| formula | symmetry | method | computed band gap [eV] |
|---|---|---|---|
| Ti₃Pb₄TeO₁₃ | R3m | r²SCAN+U | 1.83 |